First-principles data

| Formula | Symmetry | Case | Method | Energy per atom referenced to the Cm-ordered phase with 44% unlike pairs [meV atom⁻¹] |
|---|---|---|---|---|
| AlGaP$_{2}$ | No. 8 | Cm site ordering, fraction of unlike pairs = 56% | DFT (PBEsol) | 0.712 |